Calculated properties

compound; symmetry; case; functional; remark; result
Ba3SO6; Fm-3m; -; DFT-HSE06; -; theoretical band-gap energy 5.45 eV
Bi2In3S7; Cmc21; -; r²SCAN+rVV10; -; total magnetic moment per atom 0.00 μB per atom
Fe31Pd32Cu; I4/mmm; -; DFT-r2SCAN; -; bulk elastic modulus 177 GPa
HfTi2O; Cmmm; (021)-oriented surface; RPBE; -; E_ads(H) from RPBE -1.05 eV
Sc5Se3; Pnma; -; DFT-r2SCAN; -; "degree of elongation of the equilibrium particle shape 1.26; ECS flatness 1.05; proportion of the equilibrium particle surface occupied by the dominant facet type 44 %; weighted surface energy of the Wulff shape 0.782 J m-2; E_f of a 5 nm nanoparticle -1.118 eV per atom; sphericity of the equilibrium crystal shape 0.92"
1T-VSe2; P-3m1; scheme: MBD-FI, parts: layers; HSE06+MBD-FI (on r²SCAN+rVV10's structures); -; HSE06+MBD-FI exfoliation energy 19.7 meV Å⁻²
CuAu-ordered Ga2AsP; -; (112)-oriented surface; the study of adsorption in HSE06 (starting from r²SCAN's structures); -; H adsorption energy (HSE06) 0.43 eV
CrP3O9; P-6c2; neutral Cr vacancy; r²SCAN+U; -; ΔM_tot per vacancy 0.08 μB
Mg2Co3Si; P63/mmc; (20-23) surface; DFT-r2SCAN; -; γ_surf 1.86 J m-2
2H-GaS; -; scheme: MBD-FI, parts: layers; HSE06+MBD-FI (on r²SCAN+rVV10's structures, with its gain from restacking); -; HSE06+MBD-FI exfoliation energy 12.6 meV Å⁻²
BaMg2Ga2N4; P4/m; -; DFT-r2SCAN; -; bulk elastic modulus 128 GPa
NaAg23(PO4)8; I-4; -; r²SCANh; -; formation enthalpy -1.30 eV per atom
Tm2TiO5; Pnma; interstitial Co; the study of a defect in HSE06 (in r²SCAN's lattice); 4f levels left out; "donor ionisation energy EC − ED calculated with HSE06 0.88 eV; EA − E_VBM of the defect (HSE06) 5.02 eV; HSE06 trap depth of the deepest defect level, relative to the nearest band edge 2.50 eV"
Li3TaO4; P2/c; (100)-oriented surface; band alignment in G0W0 (on r²SCAN's bands); about 0.5 eV more on a face of like energy; "E_vac − E_VBM (G0W0, lowest-energy surface) 7.36 eV; E_vac − E_CBM (G0W0, most stable face) 0.16 eV"
Mn5Co3; P4/mmm; -; DFT-r2SCAN; -; "density 7.65 g/cc; ΔE vs. competing phases 27 meV/atom; energy of cohesion 3.98 eV per atom; electronic DOS g(EF) 0.55 per eV per atom"
Ag8Zn2Ga; C2/m; (51-1)-oriented surface; DFT-r2SCAN; -; γ_surf 0.90 J m-2
ZrZnGa2; P4/mmm; -; DFT-r2SCAN; -; bulk elastic modulus 112 GPa
CuPt-ordered GaAlAs2; R3m; (11-20)-oriented surface; the study of adsorption in HSE06 (starting from r²SCAN+rVV10's structures); -; "O adsorption energy (HSE06) 0.51 eV; S adsorption energy (HSE06) -0.13 eV; ΔΔE_ads(O − S) from HSE06 hybrid DFT 0.64 eV"
BaGaAlSe4; P4/nbm; -; r²SCAN+rVV10; -; "hydrogenic donor ionization energy ED 75.3 meV; effective donor Bohr radius aD 11.5 Å; effective static dielectric constant seen by a point charge 8.5"
SrAl4; I4/mmm; -; DFT-r2SCAN; another defect is cheaper; E_form of the lowest-energy stoichiometric antisite pair 3.82 eV
SrEr2O4; Pnma; Sr vacancy; the study of a defect (r²SCAN, against HSE06's band edges, with one trapped carrier's self-interaction removed); -; ΔEf of the defect at midgap under optimal growth conditions for its formation -0.23 eV
Fe4Al3Ge; P4/mmm; (001)-oriented surface; DFT-r2SCAN; -; E_vac − EF 5.03 eV
Ga4SbAs3; P-43m; Cl at an interstitial site; r²SCAN+rVV10, against HSE06's band edges; -; "donor ionisation energy (EC − ED) 0.17 eV; acceptor ionization energy ΔEA from the valence band edge 0.66 eV; depth of the deepest CTL from the closest band edge 0.17 eV"
HfNbB3; Cmcm; -; DFT-r2SCAN; -; "shear modulus μ 231 GPa; Young's modulus 537 GPa"